Calculated properties

We ran ωB97M-V without VV10//ωB97X-D3(BJ) on gaseous BH2(NEt2) (name: (diethylamino)borane) and found that its μ is 2.04 D. When Mo on Ge's site in α-quartz GeO2 in P3121 is calculated with HSE06, the shortest Mo–O separation, defect charge +2 is 1.75 Å, the Mo displacement from the ideal lattice site, charge state +2 is 0.02 Å, the shortest Mo–O separation, defect charge +1 is 1.81 Å, the Mo displacement from the ideal lattice site, charge state +1 is 0.01 Å, the shortest Mo–O separation, defect charge 0 is 1.88 Å and the Mo displacement from the ideal lattice site, charge state 0 is 0.06 Å.